1. Hf₀.₅Zr₀.₅O₂ with the monoclinic P21/c structure and 6.25% cationic substitution by Ge, polar-phase (001) in-plane lattice, ε_∥ = -2%, this phase in its lowest-energy epitaxial orientation, single quasirandom Hf₁₅Zr₁₅Ge₂O₆₄ supercell: r2SCAN+rVV10 Bader charge of Ge (average) 2.53 e, Bader charge of Hf (average) 2.71 e, Bader charge of Zr (average) 2.68 e, Bader charge of O (average) -1.34 e
2. O in place of one Ti atom 4.2 Å below the Al-terminated γ-TiAl(110) surface, indices of the four-atom cell, O relaxes off the site: rev-vdW-DF2 (remark: this method missed its lab check on pure metals) substitution energy ΔE_sub (O reservoir: H₂O gas minus H₂, Ti reservoir: solid Ti) 0.02 eV
3. amorphous ternary oxide containing indium and zinc in a mole ratio of 5 to 1, O atom (bonded to 2 In and 2 Zn; to 3 In and 1 Zn without the defect; 2.93 Å from the defect) at an O vacancy holding two H (charge 0; as two H on metals; the missing O was bonded to 4 In and 1 Zn; nearest metals Zn at 1.7 Å, In at 2.4 Å, In at 2.6 Å, In at 2.7 Å and In at 2.7 Å): HSE06 on r2SCAN geometries (remark: such values missed their lab check; a learned potential made the glass) NQCC C_Q for ¹⁷O -1.91 MHz
4. EtI adsorbed on bare Ru(0001), 0.99 intact molecules per nm²: rev-vdW-DF2 (remark: at best metastable, as a reacted form is lower in r2SCAN+rVV10) shortest bond from adsorbate I to surface Ru 2.69 Å
5. the reaction cyclo[CH(CH3)CH2CH2CH2CH2]* → cyclo[C(CH3)CH2CH2CH2CH2]* + H* on Ir(111): harmonic transition-state theory on optB88-vdW//rev-vdW-DF2 (remark: the same calculation in rev-vdW-DF2 missed its lab check on barriers) lg(k_fwd/s⁻¹) at 200 °C 3.7, lg(k_fwd/s⁻¹) at 300 °C 5.2, lg(k_fwd/s⁻¹) at 400 °C 6.3, log10 of the reverse reaction rate per site in s⁻¹ at unit coverages and 300 °C 6.2, log10 of the reactive sticking coefficient at 300 °C -3.8
6. reaction Mo((CH3)3CNH)(NH2)* + H* → Mo(NH2)* + (CH3)3CNH2* on Mo/N-terminated β-Mo2N(001): optB88-vdW//rev-vdW-DF2 (remark: this method puts whole depositions too far uphill; the program warned about an electronic state) reaction energy with each species adsorbed separately 1.11 eV
7. amorphous In-Ga-Zn oxide (In:Ga:Zn = 4:1:1), O atom (bonded to 4 In; 1.81 Å from the defect) at an O vacancy holding one H (charge -1; as H on metal; the missing O was bonded to 4 In; nearest metals Ga at 1.7 Å, In at 1.7 Å, In at 1.8 Å, In at 3.2 Å and Zn at 3.6 Å): DFT (r2SCAN) (remark: not checked against measurements; a learned potential made the glass; it may ionize in a larger cell; metals trap two of the electrons, and in HSE06 such forms are almost never as stable as charge +1; without the cell's charged background, about 0.2 eV higher per unit of positive charge; with the core hole its sign may differ) initial-state O 1s core-level binding energy shift relative to the O average in the defect-free film -0.28 eV, O 1s BE shift (initial state only, same atom, defective minus pristine) 0.07 eV
8. monoclinic HfO₂, Ir_Hf center, total magnetic moment 1 μB for q = -4 and 0 μB for q = -5, metastable configuration at q = -5: HISS (remark: one charge is never the lowest (negative U); an unsure charge correction; the host also self-traps holes; such values missed their lab check) luminescence band width at 0 K for capture of a hole by the defect with charge -5 0.51 eV
9. Pca2_1 ZrO₂ (001) slab in vacuum (6 cation layers), 4 adsorbed H₂O per face in a 27 Å² cell, negative face given 1 H⁺ taken from the positive face, polar direction c: r2SCAN+rVV10 (remark: not checked against measurements; rough, as the bare film leaves this phase) ΔE_ads per cell for H₂O on the clean film (negative for exothermic adsorption) -9.815 eV
10. gaseous GaMe2(NC4H8), name: dimethyl(pyrrolidino)gallium: ωB97M-V//ωB97X-D3(BJ) energy change of the cation on relaxation from the neutral geometry -0.62 eV
11. hexagonal GaN, Ce_Ga center: DD-RSH-CAM (remark: not checked against measurements) highest thermodynamically stable charge state 1 e, lowest stable defect charge state 0.00 e
12. vdW heterojunction of 1L SnS₂ on 1L GaSe with antiparallel AbbA-CbA stacking order, stacking written from the bottom layer up, anion sites capitalized, lattice mismatch fully accommodated by strain: HSE06-D3(BJ) on r2SCAN+rVV10 geometries (remark: not checked against measurements) electrostatic potential jump from the vacuum below to the vacuum above -36.3 mV